Compound  Symmetry  System  Theory  Remark  Result
LiGa2  P6/mmm, no. 191  -  DFT (PBEsol)  -  lowest optical phonon at the zone centre (negative if imaginary) 54.43 cm⁻¹
wurtzite CdS  P63mc, no. 186  -  DFT (r2SCAN)  -  lowest optical phonon at the zone centre (negative if imaginary) 42.32 cm⁻¹
Na2FeO3  Cmc21  +0.5% biaxial strain in the (001) plane  DFT (PBEsol)  -  net moment 0.0 μB per atom
W3MoB8  P3m1  +1.6% uniaxial strain along [0001], other dimensions held  DFT (PBE)  -  computed band gap 0.0 eV
SnSiO4  Pmma, no. 51  pressure: 4.5 GPa  DFT (r2SCAN)  doubtful  hole mass (harmonic mean over directions) 1.573 m_e
TaNbN2  P3m1, no. 156  -  DFT (PBE)  -  volume 13 Å³ per atom
BeTeO4  I-4, no. 82  -  MACE-MPA-0 (machine-learned potential)  -  elastic constant C44 28.44 GPa; Poisson's ratio (Hill average) 0.209; longitudinal speed of sound in a polycrystal 3.771 km/s; transverse speed of sound in a polycrystal 2.288 km/s; elastic Debye temperature 306.6 K
NaLiNb2Se6  R32, no. 155  -  DFT (r2SCAN)  -  computed band gap 0.0 eV